Computed values

With r²SCAN, we obtain for a Si dangling bond (backed by two Si and one Ge, a model of the Pb1 centre) near the interface of SiO2 layer on Si0.75Ge0.25(001) strained to match silicon in-plane (1.0 Å into the Si0.75Ge0.25 from interface 1, total charge -1, reaction: Si-H → bare Si + H in a nearby bond) (remark: one path at one site in one model; the products have a lower arrangement; the same calculation in HSE06 missed its lab check) an energy of the final state relative to the neutral passivated site alone and an electron at the conduction edge of Si0.75Ge0.25 of 2.46 eV.